Relaxed structures from a DFT study of the etch step *IrBr2 + *Br → IrBr3(g) (the Ir is an adatom, and takes Br from the terrace) on Ir(111) with 3.9 Br per nm² on its terrace

They can include metastable forms and reference structures, such as a clean host or a free molecule. Learned potentials proposed many of the starting structures, and made any amorphous part.

A molecule (3 Br and 1 Ir atoms), relaxed in r2SCAN+rVV10:
4
pbc="F F F"
Ir -0.005 -0.001 -0.002
Br 2.087 0.123 0.949
Br -0.582 -1.842 -1.257
Br -1.501 1.72 0.311

A molecule (3 Br and 1 Ir atoms, net moment 2 μB), relaxed in r2SCAN+rVV10:
4
pbc="F F F"
Ir 0.15 0.245 -0.017
Br 2.362 -0.426 -0.031
Br -1.457 1.906 -0.071
Br -1.055 -1.726 0.12
